Relaxed structures from a DFT study of an N vacancy near the interface of Al2O3 on Al0.25Ga0.75N(0001)

They can include metastable forms and reference structures, such as a clean host or a free molecule. Learned potentials proposed many of the starting structures, and made any amorphous part.

A periodic cell (Al71Ga56H4N74O79, charge -4, net moment 1 μB), relaxed in r2SCAN:
284
Lattice="11.4785 0 0 -0.4415 11.47 0 -0.3357 -0.4538 23.5157" pbc="T T T"
N 2.5 3.991 0.09
N 10.938 4.79 0.136
N 7.825 5.473 0.061
N 0.788 10.085 0.053
N 0.336 1.681 0.201
N 8.7 2.397 0.154
N 4.704 6.302 0.166
N 6.913 8.586 0.169
N 3.94 9.328 0.243
N 6.547 0.145 0.257
N 1.724 7.074 0.272
N 10.028 7.833 0.328
N 9.108 10.915 0.325
Al 5.162 1.427 0.693
Ga 2.171 2.176 0.738
Ga 4.301 4.463 0.749
Ga 10.452 2.997 0.788
Ga 7.3 3.702 0.756
Ga 1.217 5.245 0.838
Ga 9.545 5.987 0.846
Ga 6.527 6.752 0.794
Al 3.476 7.569 0.85
Ga 2.559 10.631 0.776
Ga 10.949 11.339 0.827
Al 8.271 0.715 0.888
Ga 0.345 8.347 0.869
Ga 8.655 9.086 0.918
Al 5.659 9.834 0.86
N 5.137 1.266 2.544
N 4.262 4.532 2.64
N 8.235 0.674 2.747
N 2.149 2.17 2.694
N 10.49 2.964 2.721
N 7.317 3.694 2.729
N 6.517 6.782 2.728
N 3.375 7.571 2.719
N 5.661 9.853 2.728
N 2.528 10.663 2.718
N 1.217 5.305 2.771
N 9.58 5.997 2.782
N 0.374 8.302 2.8
N 8.717 9.085 2.823
N 10.939 11.372 2.759
Al 6.486 0.166 3.325
Al 3.469 0.937 3.347
Ga 0.366 1.707 3.378
Ga 8.681 2.478 3.411
Ga 2.571 3.984 3.377
Ga 10.934 4.738 3.409
Ga 7.785 5.45 3.417
Ga 4.734 6.273 3.363
Al 1.675 7.044 3.387
Ga 10.05 7.79 3.407
Ga 6.942 8.554 3.429
Ga 3.863 9.367 3.355
Ga 0.802 10.116 3.416
Ga 9.148 10.895 3.416
Ga 5.487 3.134 3.567
N 6.608 0.038 5.2
N 3.451 0.915 5.252
N 0.349 1.736 5.331
N 8.818 2.47 5.335
N 2.589 4.01 5.316
N 7.814 5.503 5.347
N 4.788 6.461 5.291
N 1.66 7.049 5.281
N 3.835 9.419 5.3
N 10.945 4.709 5.363
N 10.044 7.829 5.351
N 7.024 8.524 5.373
N 0.848 10.134 5.357
N 9.205 10.829 5.362
Ga 5.469 1.624 5.733
Ga 4.603 4.494 5.784
Ga 8.288 0.694 5.915
Ga 2.179 2.216 5.925
Ga 9.585 5.994 5.926
Al 6.537 6.771 5.915
Ga 3.422 7.618 5.917
Ga 0.352 8.334 5.941
Al 8.746 9.081 5.936
Ga 5.648 9.832 5.91
Al 2.588 10.686 5.921
Ga -0.066 -0.066 5.959
Al 10.508 2.958 5.953
Ga 7.132 3.615 6.042
Ga 1.262 5.248 5.952
N 6.544 6.81 7.82
N 8.765 9.099 7.841
N 2.578 10.612 7.833
N -0.042 -0.045 7.931
N 8.304 0.705 7.899
N 5.17 1.45 7.854
N 2.075 2.235 7.933
N 10.521 2.902 7.88
N 4.263 4.517 7.867
N 1.255 5.234 7.946
N 9.636 6.023 7.882
N 3.434 7.64 7.887
N 0.359 8.324 7.901
N 5.594 9.869 7.875
N 7.506 3.718 8.057
Ga 5.64 3.248 8.398
Ga 4.758 6.291 8.399
Ga 6.967 8.616 8.436
Ga 6.501 0.212 8.469
Ga 3.434 0.938 8.476
Al 0.359 1.697 8.529
Al 8.776 2.442 8.491
Al 2.593 3.98 8.463
Ga 10.916 4.719 8.502
Ga 7.861 5.535 8.489
Ga 1.69 7.053 8.505
Ga 10.071 7.796 8.504
Al 3.866 9.389 8.469
Ga 0.828 10.105 8.526
Ga 9.204 10.891 8.49
N 4.777 6.294 10.347
N 8.806 2.435 10.398
N 5.607 3.274 10.396
N 2.656 3.983 10.406
N 6.948 8.702 10.388
N 3.864 9.421 10.382
N 6.477 0.201 10.466
N 3.379 0.887 10.491
N 0.32 1.684 10.5
N 10.881 4.692 10.497
N 7.826 5.557 10.459
N 1.699 7.028 10.504
N 10.074 7.762 10.469
N 0.865 10.05 10.512
N 9.232 10.878 10.452
Ga 7.418 3.71 10.871
Ga 1.239 5.194 10.887
Ga 5.139 1.517 10.997
Ga 2.105 2.226 11.04
Al 10.477 2.924 11.048
Al 4.392 4.567 10.963
Ga 6.51 6.871 10.956
Ga 3.501 7.601 10.967
Ga 8.758 9.107 10.988
Al 5.606 9.916 10.978
Ga 8.289 0.664 11.074
Ga 0.351 8.263 11.139
Al 2.564 10.61 11.108
Ga -0.046 -0.177 11.168
Ga 9.552 6.01 11.181
H 8.298 0.618 12.613
O 1.152 4.977 12.738
O 6.589 7.339 12.74
O 5.349 9.899 12.733
O 7.353 3.376 12.75
O 4.736 4.765 12.753
O 3.865 7.483 12.791
O 9.061 8.97 12.832
O 4.758 2.014 12.867
O 10.429 2.966 12.892
O 2.599 10.793 12.925
O 1.891 2.405 12.998
O 8.999 6.121 13.038
O -0.243 10.729 12.999
O 0.229 7.888 13.074
Al 8.149 7.654 13.549
Al 5.706 3.396 13.598
Al 8.776 2.87 13.734
Al 0.551 3.519 13.65
Al 5.314 8.284 13.688
Al 3.981 6.028 13.799
Al 0.826 6.372 13.777
Al 4.184 10.729 13.82
Al 10.572 9.205 13.93
Al 3.345 2.168 13.982
Al 1.146 11.174 14.178
O 8.681 1.303 14.625
O -0.376 5.408 14.636
O 2.396 6.171 14.66
O 5.541 0.392 14.829
Al 9.323 5.722 14.806
O 6.955 8.563 14.764
O 4.138 3.549 14.854
O 5.091 6.768 14.927
O 4.242 9.304 14.868
O 3.09 0.717 15.022
O 0.431 0.827 15.035
O 9.571 7.623 15.012
O 6.666 2.921 15.095
O 9.019 3.964 15.056
O 0.761 9.684 15.139
O 9.475 10.207 15.116
Al 10.163 0.46 15.232
Al 7.035 1.1 15.432
O 0.85 3.37 15.397
O 7.51 5.853 15.554
Al 8.006 9.545 15.837
Al 6.496 7.24 16.013
Al 7.487 4.138 16.187
Al -0.125 4.748 16.329
Al 4.494 0.761 16.36
Al 2.345 6.348 16.425
O 7.262 11.013 16.4
Al 0.548 1.931 16.54
Al 4.352 3.865 16.592
Al 4.018 9.029 16.555
O 2.501 8.101 16.728
O 10.301 1.277 16.765
O 9.734 5.707 16.832
Al 0.984 9.13 16.777
O 0.746 6.117 16.927
Al 9.631 7.489 16.916
O 6.144 1.339 17.042
O 7.971 8.187 16.995
O 3.814 2.275 17.157
O 5.299 7.95 17.222
O 5.928 4.416 17.251
O 3.273 5.124 17.288
O 10.803 8.785 17.301
O 3.946 10.661 17.292
O -0.223 3.401 17.534
O 8.486 3.697 17.66
Al 7.159 0.284 17.927
Al 9.609 2.381 17.94
O 1.481 1.3 17.96
O 1.564 9.81 18.361
O 8.483 1.107 18.639
Al 9.068 5.249 18.553
Al 3.3 2.253 18.856
O 9.713 7.153 18.87
Al 5.059 7.583 18.948
Al 10.258 9.193 18.989
Al 1.505 -0.08 19.087
Al 5.89 4.551 19.085
O 5.893 10.702 19.081
O 2.091 3.593 19.178
Al 2.916 5.222 19.239
O 3.732 8.732 19.235
O 8.663 10.025 19.18
Al 4.071 10.57 19.213
O -0.65 10.915 19.175
Al 0.26 3.381 19.324
O 4.639 5.922 19.295
O 3.387 0.524 19.441
O 10.643 4.865 19.438
O 1.688 6.567 19.366
O 10.553 2.061 19.47
O 4.789 3.193 19.533
Al 1.939 8.37 19.527
Al 9.835 0.39 19.563
O 7.535 5.128 19.569
Al -0.19 6.575 19.687
Al 7.101 9.595 19.713
O 6.501 8 19.785
O 0.12 8.425 19.947
O 1.566 -0.351 20.992
O 6.719 2.011 21.174
O 0.526 3.552 21.191
O 3.038 5.028 21.15
O 3.965 10.528 21.161
O 9.273 0.52 21.281
O 2.046 8.595 21.336
O 3.367 2.201 21.369
O 5.787 4.688 21.38
O 10.797 6.273 21.445
Al 3.153 0.374 21.549
Al 5.226 2.846 21.457
O 8.937 3.764 21.463
Al 7.585 5.038 21.546
O 7.228 9.669 21.477
O 8.009 6.836 21.595
O 4.809 7.569 21.554
O 9.999 9.186 21.59
Al 0.464 9.517 21.639
Al 8.318 2.04 21.791
Al 2.216 3.554 21.752
Al 10.583 4.458 21.771
Al 4.456 5.818 21.838
Al 6.616 7.986 21.764
Al 3.662 8.929 21.914
Al 9.616 7.448 22.026
Al 8.735 10.39 22.035
H -0.009 1.206 22.695
H 6.277 -0.348 22.752
H 1.345 6.633 22.768
N 3.127 0.425 23.481
N 5.218 2.714 23.492

A periodic cell (Al71Ga56H4N74O79, charge -4, net moment 1 μB), relaxed in r2SCAN:
284
Lattice="11.4785 0 0 -0.4415 11.47 0 -0.3357 -0.4538 23.5157" pbc="T T T"
N 7.859 5.51 0.017
N 0.802 10.083 0.049
N 8.744 2.381 0.111
N 2.556 3.991 0.13
N 10.97 4.79 0.127
N 0.361 1.679 0.195
N 4.723 6.266 0.212
N 6.926 8.593 0.176
N 6.561 0.145 0.256
N 1.751 7.071 0.282
N 10.05 7.846 0.317
N 3.96 9.314 0.254
N 9.122 10.918 0.326
Al 5.181 1.425 0.688
Ga 2.189 2.17 0.738
Ga 7.373 3.72 0.668
Ga 10.475 2.997 0.775
Ga 4.365 4.423 0.829
Ga 1.247 5.24 0.842
Ga 9.579 5.997 0.823
Ga 6.55 6.758 0.795
Ga 2.572 10.617 0.765
Ga 10.963 11.338 0.824
Al 8.283 0.721 0.881
Al 3.504 7.554 0.873
Ga 0.367 8.345 0.865
Ga 8.671 9.09 0.916
Al 5.673 9.842 0.875
N 5.129 1.272 2.538
N 7.468 3.759 2.582
N 8.226 0.691 2.748
N 2.151 2.164 2.69
N 10.521 2.967 2.712
N 6.528 6.799 2.729
N 3.41 7.537 2.744
N 2.531 10.635 2.703
N 4.378 4.434 2.767
N 1.266 5.292 2.775
N 9.637 6.026 2.755
N 0.4 8.297 2.795
N 8.723 9.094 2.823
N 5.666 9.882 2.751
N 10.941 11.37 2.758
Al 6.465 0.21 3.349
Al 3.443 0.912 3.317
Ga 0.37 1.706 3.374
Ga 8.704 2.503 3.382
Ga 2.608 3.959 3.396
Ga 10.963 4.744 3.395
Ga 7.843 5.495 3.361
Ga 4.771 6.23 3.406
Al 1.695 7.036 3.395
Ga 10.071 7.81 3.402
Ga 6.943 8.574 3.43
Ga 3.87 9.354 3.36
Ga 0.802 10.111 3.413
Ga 9.14 10.909 3.408
Ga 5.754 3.075 3.553
N 6.466 0.221 5.247
N 3.27 0.823 5.206
N 0.283 1.743 5.326
N 8.749 2.526 5.329
N 2.561 3.989 5.327
N 7.88 5.68 5.286
N 4.793 6.31 5.336
N 1.659 7.044 5.289
N 10.044 7.879 5.346
N 3.82 9.384 5.307
N 10.935 4.725 5.352
N 6.969 8.595 5.375
N 0.791 10.118 5.355
N 9.14 10.868 5.356
Ga 5.027 1.713 5.736
Ga 7.15 3.87 5.797
Ga 8.219 0.745 5.908
Ga 2.104 2.203 5.929
Al 10.462 2.981 5.947
Ga 9.623 6.055 5.923
Al 6.52 6.815 5.91
Ga 3.445 7.557 5.918
Ga 0.345 8.331 5.949
Al 8.717 9.11 5.931
Ga 5.607 9.926 5.914
Al 2.524 10.621 5.922
Ga 11.366 -0.062 5.953
Ga 4.542 4.274 6.013
Ga 1.253 5.246 5.952
N 6.528 6.825 7.814
N 8.747 9.112 7.835
N 2.554 10.611 7.833
N -0.068 -0.041 7.925
N 8.275 0.719 7.889
N 5.154 1.448 7.868
N 2.048 2.237 7.938
N 10.493 2.915 7.868
N 7.452 3.717 7.913
N 1.236 5.235 7.947
N 9.619 6.031 7.877
N 3.423 7.643 7.887
N 0.344 8.323 7.908
N 5.574 9.882 7.878
N 4.229 4.542 7.986
Al 8.732 2.469 8.445
Ga 5.626 3.247 8.407
Ga 4.749 6.318 8.427
Ga 6.951 8.629 8.431
Ga 6.48 0.217 8.476
Ga 3.41 0.939 8.483
Al 0.326 1.702 8.528
Al 2.554 3.979 8.5
Ga 10.898 4.728 8.5
Ga 7.832 5.52 8.451
Ga 1.678 7.054 8.51
Ga 10.05 7.806 8.506
Al 3.847 9.393 8.47
Ga 0.802 10.109 8.531
Ga 9.177 10.906 8.485
N 8.779 2.465 10.357
N 5.603 3.276 10.399
N 2.632 3.979 10.429
N 7.811 5.553 10.429
N 4.769 6.309 10.367
N 6.935 8.709 10.384
N 3.85 9.428 10.383
N 9.211 10.891 10.448
N 6.467 0.207 10.477
N 3.364 0.892 10.491
N 0.295 1.689 10.498
N 10.867 4.7 10.491
N 1.688 7.032 10.507
N 10.056 7.771 10.468
N 0.848 10.057 10.514
Ga 7.403 3.721 10.889
Ga 1.222 5.201 10.897
Ga 5.125 1.52 11.003
Al 10.452 2.933 11.035
Al 4.378 4.572 10.958
Ga 6.506 6.877 10.953
Ga 3.489 7.61 10.981
Ga 8.742 9.119 10.989
Al 5.595 9.92 10.982
Ga 8.277 0.692 11.056
Ga 2.081 2.224 11.051
Ga 0.336 8.266 11.142
Al 2.55 10.613 11.11
Ga -0.066 -0.172 11.172
Ga 9.535 6.013 11.168
H 8.324 0.707 12.595
O 1.139 4.977 12.743
O 6.589 7.343 12.738
O 5.344 9.901 12.736
O 7.345 3.383 12.757
O 4.726 4.764 12.752
O 3.857 7.49 12.802
O 9.053 8.977 12.832
O 4.748 2.014 12.87
O 10.413 2.967 12.881
O 2.592 10.794 12.925
O 1.876 2.398 13.005
O 8.991 6.119 13.029
O -0.252 10.731 13.001
O 0.221 7.889 13.075
Al 8.148 7.655 13.549
Al 5.695 3.396 13.605
Al 8.767 2.858 13.734
Al 0.535 3.519 13.651
Al 5.312 8.285 13.691
Al 3.977 6.029 13.8
Al 0.821 6.374 13.783
Al 4.178 10.731 13.824
Al 10.567 9.204 13.931
Al 3.335 2.167 13.986
Al 1.142 11.172 14.179
O 8.68 1.294 14.633
O -0.381 5.404 14.637
O 2.392 6.167 14.662
O 5.541 0.39 14.832
Al 9.318 5.714 14.799
O 6.955 8.561 14.767
O 4.137 3.544 14.856
O 5.092 6.766 14.926
O 4.241 9.305 14.87
O 3.09 0.713 15.025
O 0.43 0.823 15.04
O 9.569 7.617 15.006
O 6.668 2.915 15.095
O 9.019 3.956 15.054
O 0.763 9.682 15.138
O 9.475 10.201 15.123
Al 10.163 0.454 15.242
Al 7.035 1.095 15.438
O 0.843 3.366 15.396
O 7.512 5.845 15.55
Al 8.005 9.539 15.845
Al 6.499 7.232 16.011
Al 7.491 4.131 16.189
Al -0.124 4.744 16.331
Al 4.497 0.758 16.364
Al 2.347 6.343 16.428
O 7.263 11.008 16.407
Al 0.551 1.927 16.543
Al 4.356 3.863 16.595
Al 4.022 9.026 16.557
O 2.506 8.096 16.73
O 10.305 1.274 16.773
O 9.737 5.701 16.832
Al 0.991 9.128 16.776
O 0.747 6.112 16.932
Al 9.637 7.482 16.912
O 6.149 1.337 17.047
O 7.976 8.176 16.995
O 3.821 2.273 17.161
O 5.306 7.948 17.221
O 5.936 4.41 17.251
O 3.279 5.121 17.288
O 10.811 8.777 17.298
O 3.954 10.657 17.297
O -0.214 3.399 17.54
O 8.494 3.695 17.665
Al 7.166 0.285 17.933
Al 9.619 2.382 17.947
O 1.488 1.297 17.962
O 1.577 9.806 18.361
O 8.492 1.106 18.643
Al 9.083 5.248 18.554
Al 3.318 2.253 18.864
O 9.728 7.142 18.869
Al 5.066 7.577 18.943
Al 10.269 9.185 18.986
Al 1.517 -0.084 19.086
Al 5.901 4.551 19.084
O 5.902 10.703 19.087
O 2.109 3.592 19.178
Al 2.931 5.218 19.247
O 3.742 8.725 19.241
O 8.672 10.017 19.17
Al 4.083 10.564 19.217
O -0.636 10.906 19.167
Al 0.283 3.371 19.33
O 4.651 5.916 19.288
O 3.402 0.522 19.448
O 10.66 4.856 19.45
O 1.703 6.561 19.371
O 10.567 2.057 19.476
O 4.805 3.19 19.537
Al 1.952 8.366 19.529
Al 9.85 0.38 19.551
O 7.546 5.135 19.565
Al -0.172 6.57 19.685
Al 7.111 9.595 19.716
O 6.495 8.007 19.794
O 0.133 8.42 19.943
O 1.578 -0.354 20.99
O 6.742 2.011 21.164
O 0.559 3.546 21.204
O 3.058 5.023 21.166
O 3.976 10.516 21.167
O 9.295 0.51 21.266
O 2.056 8.59 21.341
O 3.386 2.197 21.376
O 8.958 3.77 21.45
O 5.806 4.687 21.381
O 10.818 6.278 21.445
Al 3.168 0.369 21.546
Al 5.248 2.844 21.453
Al 7.608 5.058 21.525
O 7.242 9.672 21.479
O 8.03 6.86 21.574
O 4.82 7.546 21.582
O 10.017 9.194 21.584
Al 0.477 9.516 21.636
Al 8.351 2.036 21.756
Al 2.246 3.552 21.782
Al 10.607 4.46 21.759
Al 6.627 7.989 21.768
Al 4.474 5.797 21.877
Al 3.675 8.914 21.922
Al 9.636 7.458 22.016
Al 8.75 10.392 22.034
H 0.013 1.199 22.69
H 6.29 -0.354 22.751
H 1.382 6.633 22.778
N 3.145 0.418 23.48
N 5.256 2.709 23.489

A periodic cell (Al71Ga56H4N74O79, charge -3), relaxed in r2SCAN:
284
Lattice="11.4785 0 0 -0.4415 11.47 0 -0.3357 -0.4538 23.5157" pbc="T T T"
N 2.498 3.992 0.092
N 10.936 4.789 0.14
N 7.824 5.472 0.069
N 0.787 10.086 0.058
N 0.334 1.681 0.207
N 8.699 2.4 0.161
N 4.703 6.303 0.168
N 6.913 8.586 0.172
N 3.938 9.33 0.245
N 6.545 0.147 0.263
N 1.72 7.075 0.276
N 10.027 7.833 0.331
N 9.107 10.915 0.329
Al 5.161 1.429 0.7
Ga 2.169 2.178 0.74
Ga 4.298 4.466 0.75
Ga 10.45 2.998 0.793
Ga 7.295 3.702 0.763
Ga 1.216 5.245 0.84
Ga 9.544 5.987 0.848
Ga 6.526 6.753 0.796
Ga 2.559 10.631 0.777
Ga 10.946 11.338 0.831
Al 8.27 0.715 0.892
Al 3.475 7.57 0.851
Ga 0.343 8.347 0.872
Ga 8.653 9.086 0.92
Al 5.658 9.834 0.862
N 5.136 1.274 2.555
N 4.256 4.536 2.64
N 2.145 2.171 2.696
N 10.487 2.965 2.726
N 7.31 3.692 2.74
N 6.517 6.782 2.73
N 3.373 7.573 2.721
N 5.659 9.854 2.73
N 2.527 10.663 2.72
N 8.235 0.674 2.752
N 1.214 5.305 2.774
N 9.579 5.997 2.784
N 0.373 8.303 2.802
N 8.716 9.085 2.825
N 10.938 11.372 2.762
Al 6.485 0.166 3.328
Al 3.465 0.937 3.35
Ga 0.363 1.707 3.379
Ga 8.678 2.477 3.414
Ga 2.569 3.985 3.378
Ga 10.933 4.739 3.411
Ga 7.784 5.451 3.419
Ga 4.733 6.276 3.361
Al 1.674 7.045 3.388
Ga 10.049 7.79 3.408
Ga 6.94 8.555 3.431
Ga 3.862 9.368 3.356
Ga 0.802 10.116 3.417
Ga 9.147 10.894 3.417
Ga 5.472 3.141 3.572
N 6.606 0.041 5.204
N 3.442 0.91 5.254
N 0.345 1.736 5.332
N 8.812 2.472 5.34
N 2.59 4.008 5.318
N 7.821 5.51 5.348
N 4.789 6.464 5.29
N 1.66 7.048 5.283
N 3.834 9.419 5.301
N 10.946 4.709 5.365
N 10.046 7.832 5.352
N 7.025 8.526 5.374
N 0.845 10.132 5.359
N 9.205 10.831 5.363
Ga 5.46 1.616 5.736
Ga 4.611 4.498 5.77
Ga 8.287 0.693 5.916
Ga 2.176 2.215 5.924
Ga 9.59 5.998 5.926
Al 6.54 6.772 5.914
Ga 3.422 7.618 5.916
Ga 0.352 8.333 5.941
Al 8.747 9.082 5.936
Ga 5.647 9.832 5.91
Al 2.584 10.683 5.922
Ga -0.066 -0.066 5.959
Al 10.506 2.958 5.955
Ga 7.139 3.624 6.043
Ga 1.263 5.247 5.952
N 6.547 6.808 7.819
N 8.767 9.098 7.842
N 2.578 10.61 7.835
N -0.042 -0.047 7.931
N 8.306 0.704 7.899
N 5.172 1.448 7.853
N 2.076 2.233 7.932
N 10.524 2.902 7.883
N 4.27 4.51 7.852
N 1.255 5.233 7.948
N 9.638 6.024 7.882
N 3.435 7.636 7.886
N 0.361 8.323 7.901
N 5.596 9.867 7.875
N 7.509 3.717 8.057
Ga 5.644 3.244 8.396
Ga 4.761 6.285 8.392
Ga 6.968 8.614 8.435
Ga 6.502 0.21 8.467
Ga 3.435 0.936 8.474
Al 0.361 1.694 8.529
Al 8.778 2.44 8.493
Al 2.597 3.978 8.456
Ga 10.916 4.72 8.5
Ga 7.862 5.533 8.486
Ga 1.691 7.053 8.502
Ga 10.073 7.796 8.502
Al 3.867 9.386 8.468
Ga 0.829 10.104 8.525
Ga 9.205 10.89 8.49
N 4.777 6.29 10.34
N 8.807 2.433 10.398
N 5.607 3.272 10.391
N 2.656 3.982 10.4
N 6.95 8.7 10.386
N 3.863 9.418 10.379
N 6.475 0.201 10.463
N 3.379 0.887 10.487
N 0.323 1.681 10.502
N 10.881 4.694 10.495
N 7.826 5.555 10.455
N 1.7 7.028 10.5
N 10.077 7.761 10.466
N 0.866 10.047 10.51
N 9.233 10.877 10.45
Ga 7.418 3.708 10.869
Ga 1.242 5.195 10.883
Ga 5.139 1.516 10.994
Ga 2.108 2.227 11.039
Al 10.478 2.923 11.049
Al 4.393 4.565 10.961
Ga 6.51 6.869 10.954
Ga 3.505 7.599 10.963
Ga 8.759 9.107 10.987
Al 5.607 9.914 10.977
Ga 8.287 0.663 11.075
Ga 0.352 8.262 11.135
Al 2.566 10.608 11.106
Ga -0.046 -0.18 11.166
Ga 9.55 6.01 11.175
H 8.295 0.607 12.614
O 7.354 3.375 12.745
O 4.735 4.763 12.749
O 1.155 4.98 12.731
O 6.593 7.337 12.737
O 5.347 9.899 12.73
O 3.867 7.481 12.785
O 9.066 8.968 12.827
O 4.757 2.013 12.86
O 10.431 2.968 12.889
O 2.598 10.792 12.92
O 1.892 2.41 12.992
O 9.01 6.121 13.027
O -0.241 10.731 12.992
O 0.235 7.886 13.062
Al 8.153 7.653 13.547
Al 5.706 3.393 13.596
Al 8.774 2.869 13.734
Al 0.55 3.526 13.651
Al 5.317 8.285 13.686
Al 3.985 6.029 13.796
Al 0.831 6.372 13.775
Al 4.183 10.729 13.82
Al 10.573 9.204 13.93
Al 3.345 2.166 13.978
Al 1.146 11.171 14.178
O 8.683 1.302 14.621
O -0.371 5.403 14.629
O 2.4 6.171 14.655
O 5.541 0.394 14.825
O 4.141 3.545 14.85
Al 9.329 5.72 14.802
O 6.958 8.564 14.759
O 5.093 6.769 14.923
O 4.243 9.304 14.866
O 3.09 0.713 15.015
O 0.432 0.824 15.035
O 9.578 7.622 15.004
O 6.672 2.922 15.089
O 9.024 3.965 15.054
O 0.757 9.677 15.132
O 9.476 10.206 15.111
Al 10.163 0.46 15.235
Al 7.037 1.1 15.43
O 0.854 3.369 15.395
O 7.514 5.855 15.543
Al 8.006 9.547 15.835
Al 6.499 7.24 16.009
Al 7.49 4.14 16.183
Al -0.122 4.749 16.328
Al 4.497 0.761 16.359
Al 2.348 6.349 16.422
O 7.264 11.015 16.4
Al 0.548 1.932 16.54
Al 4.353 3.865 16.59
Al 4.02 9.03 16.554
O 2.503 8.102 16.725
O 10.301 1.28 16.765
O 9.737 5.707 16.828
Al 0.984 9.127 16.774
O 0.746 6.125 16.916
Al 9.633 7.488 16.913
O 6.145 1.341 17.04
O 7.973 8.186 16.989
O 3.814 2.275 17.153
O 5.93 4.42 17.246
O 5.301 7.949 17.221
O 3.272 5.123 17.286
O 10.803 8.786 17.299
O 3.945 10.662 17.291
O -0.219 3.404 17.535
O 8.487 3.7 17.659
Al 7.159 0.286 17.927
Al 9.609 2.382 17.941
O 1.484 1.301 17.961
O 1.562 9.808 18.36
O 8.483 1.108 18.641
Al 9.069 5.25 18.553
Al 3.297 2.252 18.85
O 9.713 7.151 18.869
Al 5.059 7.584 18.947
Al 10.258 9.195 18.986
Al 1.505 -0.081 19.087
Al 5.89 4.551 19.08
O 5.892 10.703 19.081
O 2.091 3.593 19.183
Al 2.915 5.222 19.239
O 3.73 8.732 19.238
O 8.663 10.025 19.186
Al 4.07 10.571 19.214
O -0.65 10.916 19.177
Al 0.26 3.382 19.326
O 4.639 5.922 19.296
O 3.385 0.525 19.445
O 10.642 4.865 19.442
O 1.685 6.567 19.364
O 10.554 2.063 19.471
O 4.788 3.194 19.533
Al 1.937 8.37 19.528
Al 9.835 0.392 19.566
O 7.534 5.126 19.571
Al -0.192 6.576 19.69
Al 7.1 9.597 19.716
O 6.499 8.002 19.788
O 0.117 8.426 19.95
O 1.563 -0.35 20.997
O 6.718 2.01 21.183
O 0.525 3.551 21.195
O 3.035 5.031 21.154
O 3.963 10.53 21.166
O 9.276 0.522 21.288
O 2.043 8.595 21.339
O 3.369 2.202 21.377
O 5.786 4.688 21.387
O 10.796 6.274 21.449
Al 5.225 2.848 21.458
O 8.936 3.764 21.469
Al 7.583 5.037 21.546
O 7.227 9.669 21.481
Al 3.152 0.375 21.551
O 8.007 6.834 21.6
O 4.809 7.57 21.559
O 9.999 9.186 21.6
Al 0.463 9.517 21.641
Al 8.316 2.04 21.796
Al 2.216 3.555 21.752
Al 10.582 4.458 21.771
Al 4.455 5.82 21.839
Al 6.615 7.987 21.765
Al 3.66 8.929 21.914
Al 9.614 7.449 22.029
Al 8.733 10.39 22.037
H -0.012 1.207 22.702
H 6.273 -0.344 22.757
H 1.342 6.635 22.772
N 3.124 0.427 23.488
N 5.216 2.716 23.499
